DFT results

a mean-field microkinetic model on rev-vdW-DF2 (worse than guessing on published processes) run on MoO2I2/Al(CH3)3 thermal ALD process for Mo on Mo(110), doses: 10 Pa for 2 s then 100 Pa for 10 s, with 5 s purges (remark: this model missed its lab check; saturation is unsure, as dense layers rebuild the surface; no growth of Mo, with solid Al2O3 favoured; that may be false, as this functional puts deposition too far uphill) finished: net growth per cycle (GPC) of Mo at 400 °C = 0.053 atoms/nm²